First-principles data

TaO (tantalum oxide) [Pm-3m]
functional: r²SCAN
degree of elongation of the equilibrium particle shape: 1
Wulff shape flatness: 1
Wulff area fraction of the main facet family: 52 %
mean surface energy of the equilibrium morphology: 1.998 J m⁻²
formation energy of a 5 nm nanoparticle: -1.961 eV atom⁻¹
sphericity of the Wulff shape: 0.92

CdZn3S4 (cadmium zinc sulfide) [P-43m]
functional: r2SCAN+rVV10
degree of elongation of the equilibrium particle shape: 1
Wulff shape flatness: 1
Wulff area fraction of the main facet family: 98 %
mean surface energy of the equilibrium morphology: 0.65 J m⁻²
formation energy of a 5 nm nanoparticle: -0.799 eV atom⁻¹
sphericity of the Wulff shape: 0.911

Nb5Al intermetallic [Cmmm]
functional: r²SCAN
degree of elongation of the equilibrium particle shape: 1
Wulff shape flatness: 1.06
Wulff area fraction of the main facet family: 33 %
mean surface energy of the equilibrium morphology: 2.26 J m⁻²
formation energy of a 5 nm nanoparticle: 0.183 eV atom⁻¹
sphericity of the Wulff shape: 0.95

Zr2Ru [P4/mmm]
functional: r²SCAN
degree of elongation of the equilibrium particle shape: 1
Wulff shape flatness: 1.13
Wulff area fraction of the main facet family: 41.3 %
mean surface energy of the equilibrium morphology: 1.89 J m⁻²
formation energy of a 5 nm nanoparticle: -0.168 eV atom⁻¹
sphericity of the Wulff shape: 0.94

Sc9Ga3O2 (scandium gallium oxide) [P-3m1]
functional: r²SCAN
degree of elongation of the equilibrium particle shape: 1.02
Wulff shape flatness: 1
mean surface energy of the equilibrium morphology: 1.315 J m⁻²
formation energy of a 5 nm nanoparticle: -1.082 eV atom⁻¹
sphericity of the Wulff shape: 0.96

NaCuTe [P4/nmm]
functional: r2SCAN+rVV10
degree of elongation of the equilibrium particle shape: 1
Wulff shape flatness: 1.28
Wulff area fraction of the main facet family: 49 %
mean surface energy of the equilibrium morphology: 0.38 J m⁻²
formation energy of a 5 nm nanoparticle: -0.500 eV atom⁻¹
sphericity of the Wulff shape: 0.92

AgZn2InTe4 (silver zinc indium telluride) [I-42m]
functional: r2SCAN+rVV10
degree of elongation of the equilibrium particle shape: 1
Wulff shape flatness: 1.01
Wulff area fraction of the main facet family: 58 %
mean surface energy of the equilibrium morphology: 0.42 J m⁻²
formation energy of a 5 nm nanoparticle: -0.315 eV atom⁻¹
sphericity of the Wulff shape: 0.92

LaTe3 (lanthanum telluride) [Cmcm]
functional: r2SCAN+rVV10
degree of elongation of the equilibrium particle shape: 1.02
Wulff shape flatness: 3.11
Wulff area fraction of the main facet family: 57 %
mean surface energy of the equilibrium morphology: 0.35 J m⁻²
formation energy of a 5 nm nanoparticle: -1.141 eV atom⁻¹
sphericity of the Wulff shape: 0.74

BaTi2O5 [C2]
functional: r²SCAN
degree of elongation of the equilibrium particle shape: 1.14
formation energy of a 5 nm nanoparticle: -3.292 eV atom⁻¹

Ni4Ir intermetallic [I4/m]
functional: r²SCAN
degree of elongation of the equilibrium particle shape: 1
Wulff shape flatness: 1.01
Wulff area fraction of the main facet family: 66 %
mean surface energy of the equilibrium morphology: 2.26 J m⁻²
formation energy of a 5 nm nanoparticle: 0.213 eV atom⁻¹
sphericity of the Wulff shape: 0.93

AlHf3N2 (aluminum hafnium nitride) [P63/mmc]
functional: r²SCAN
degree of elongation of the equilibrium particle shape: 1.28
Wulff shape flatness: 1
Wulff area fraction of the main facet family: 48 %
mean surface energy of the equilibrium morphology: 1.966 J m⁻²
formation energy of a 5 nm nanoparticle: -1.186 eV atom⁻¹
sphericity of the Wulff shape: 0.93

SrMg5Pt2 intermetallic [Immm]
functional: r2SCAN+rVV10
degree of elongation of the equilibrium particle shape: 1.01
Wulff shape flatness: 1.007
Wulff area fraction of the main facet family: 24 %
mean surface energy of the equilibrium morphology: 0.97 J m⁻²
formation energy of a 5 nm nanoparticle: -0.412 eV atom⁻¹
sphericity of the Wulff shape: 0.96

MgB2O4 [Pbcn]
functional: r²SCAN
degree of elongation of the equilibrium particle shape: 1.292
Wulff shape flatness: 1.52
formation energy of a 5 nm nanoparticle: -2.635 eV atom⁻¹

ZrMn4Al8 intermetallic [I4/mmm]
functional: r²SCAN
degree of elongation of the equilibrium particle shape: 1.03
Wulff shape flatness: 1
Wulff area fraction of the main facet family: 26 %
mean surface energy of the equilibrium morphology: 1.70 J m⁻²
formation energy of a 5 nm nanoparticle: -0.148 eV atom⁻¹
sphericity of the Wulff shape: 0.97

BiZr4Te3 (bismuth zirconium telluride) [Pmmn]
functional: r2SCAN+rVV10
degree of elongation of the equilibrium particle shape: 1.02
Wulff shape flatness: 3.641
Wulff area fraction of the main facet family: 59 %
mean surface energy of the equilibrium morphology: 0.53 J m⁻²
formation energy of a 5 nm nanoparticle: -0.757 eV atom⁻¹
sphericity of the Wulff shape: 0.69

Sr2TcO4 [I4/mmm]
functional: r2SCAN+rVV10
degree of elongation of the equilibrium particle shape: 1
Wulff shape flatness: 1.3
Wulff area fraction of the main facet family: 42 %
mean surface energy of the equilibrium morphology: 1.23 J m⁻²
formation energy of a 5 nm nanoparticle: -2.530 eV atom⁻¹
area fraction of {001} facets in the Wulff shape: 42.2 %

ScRuP (scandium ruthenium phosphide) [P-62m]
functional: r²SCAN
degree of elongation of the equilibrium particle shape: 1
Wulff shape flatness: 1.087
mean surface energy of the equilibrium morphology: 1.79 J m⁻²
formation energy of a 5 nm nanoparticle: -1.077 eV atom⁻¹
sphericity of the Wulff shape: 0.93

WC-type ZrSe
functional: r²SCAN
degree of elongation of the equilibrium particle shape: 1
Wulff shape flatness: 1.004
mean surface energy of the equilibrium morphology: 1.46 J m⁻²
formation energy of a 5 nm nanoparticle: -1.324 eV atom⁻¹
sphericity of the Wulff shape: 0.96

Ba3Lu4O9 (barium lutetium oxide) [R3]
functional: r²SCAN
degree of elongation of the equilibrium particle shape: 1.04
sphericity of the Wulff shape: 0.921

La4As2I3 [P-3m1]
functional: r2SCAN+rVV10
degree of elongation of the equilibrium particle shape: 1
Wulff shape flatness: 5.462
Wulff area fraction of the main facet family: 73 %
mean surface energy of the equilibrium morphology: 0.25 J m⁻²
formation energy of a 5 nm nanoparticle: -1.624 eV atom⁻¹
sphericity of the Wulff shape: 0.57

TlNiS [P21/c]
functional: r2SCAN+rVV10
degree of elongation of the equilibrium particle shape: 1.1
Wulff shape flatness: 1.95
Wulff area fraction of the main facet family: 40 %
mean surface energy of the equilibrium morphology: 0.488 J m⁻²
formation energy of a 5 nm nanoparticle: -0.261 eV atom⁻¹
sphericity of the Wulff shape: 0.85

Li7Mg5 [C2/m]
functional: r2SCAN+rVV10
degree of elongation of the equilibrium particle shape: 1.07
Wulff shape flatness: 1.038
Wulff area fraction of the main facet family: 19 %
mean surface energy of the equilibrium morphology: 0.71 J m⁻²
formation energy of a 5 nm nanoparticle: 0.073 eV atom⁻¹
sphericity of the Wulff shape: 0.95

MgCdZn2Te4 (magnesium cadmium zinc telluride) [I-42m]
functional: r2SCAN+rVV10
degree of elongation of the equilibrium particle shape: 1
Wulff shape flatness: 1.025
Wulff area fraction of the main facet family: 63 %
mean surface energy of the equilibrium morphology: 0.42 J m⁻²
formation energy of a 5 nm nanoparticle: -0.531 eV atom⁻¹
sphericity of the Wulff shape: 0.91

ZrMoN (zirconium molybdenum nitride) [P4/nmm]
functional: r²SCAN
degree of elongation of the equilibrium particle shape: 1
Wulff shape flatness: 1.4
Wulff area fraction of the main facet family: 54 %
mean surface energy of the equilibrium morphology: 1.858 J m⁻²
formation energy of a 5 nm nanoparticle: -1.043 eV atom⁻¹
sphericity of the Wulff shape: 0.81

Pd2Al [Pnma]
functional: r²SCAN
degree of elongation of the equilibrium particle shape: 1.02
Wulff shape flatness: 1.04
Wulff area fraction of the main facet family: 21 %
mean surface energy of the equilibrium morphology: 1.67 J m⁻²
formation energy of a 5 nm nanoparticle: -0.641 eV atom⁻¹
sphericity of the Wulff shape: 0.96

M-YTaO4 [C2/c]
functional: r²SCAN
degree of elongation of the equilibrium particle shape: 1.16
Wulff shape flatness: 1.39
Wulff area fraction of the main facet family: 32 %
mean surface energy of the equilibrium morphology: 1.11 J m⁻²
formation energy of a 5 nm nanoparticle: -3.447 eV atom⁻¹
sphericity of the Wulff shape: 0.90

La2CuSi2 [C2/m]
functional: r²SCAN
degree of elongation of the equilibrium particle shape: 1.13
Wulff shape flatness: 1.187
Wulff area fraction of the main facet family: 30 %
mean surface energy of the equilibrium morphology: 0.94 J m⁻²
formation energy of a 5 nm nanoparticle: -0.523 eV atom⁻¹
sphericity of the Wulff shape: 0.90

Ti3Pb intermetallic [P63/mmc]
functional: r²SCAN
degree of elongation of the equilibrium particle shape: 1.18
Wulff shape flatness: 1
Wulff area fraction of the main facet family: 46.8 %
mean surface energy of the equilibrium morphology: 1.35 J m⁻²
formation energy of a 5 nm nanoparticle: 0.067 eV atom⁻¹
sphericity of the Wulff shape: 0.94

HfCoAl2 intermetallic [Cmcm]
functional: r²SCAN
degree of elongation of the equilibrium particle shape: 1.02
Wulff shape flatness: 1.03
Wulff area fraction of the main facet family: 30 %
mean surface energy of the equilibrium morphology: 2.156 J m⁻²
formation energy of a 5 nm nanoparticle: -0.261 eV atom⁻¹
sphericity of the Wulff shape: 0.97

NbSe4 (niobium selenide) [P4/mcc]
functional: r2SCAN+rVV10
degree of elongation of the equilibrium particle shape: 2.15
Wulff shape flatness: 1
Wulff area fraction of the main facet family: 58 %
mean surface energy of the equilibrium morphology: 0.29 J m⁻²
formation energy of a 5 nm nanoparticle: -0.560 eV atom⁻¹
sphericity of the Wulff shape: 0.85

ScTaN2 [P4/mmm]
functional: r²SCAN
degree of elongation of the equilibrium particle shape: 1.13
Wulff shape flatness: 1
Wulff area fraction of the main facet family: 69 %
mean surface energy of the equilibrium morphology: 1.47 J m⁻²
formation energy of a 5 nm nanoparticle: -1.526 eV atom⁻¹
area fraction of {001} facets in the Wulff shape: 30.8 %

chalcopyrite AgGaS2 [I-42d]
functional: r2SCAN+rVV10
degree of elongation of the equilibrium particle shape: 1.15
Wulff shape flatness: 1
Wulff area fraction of the main facet family: 39 %
mean surface energy of the equilibrium morphology: 0.61 J m⁻²
formation energy of a 5 nm nanoparticle: -0.517 eV atom⁻¹
sphericity of the Wulff shape: 0.93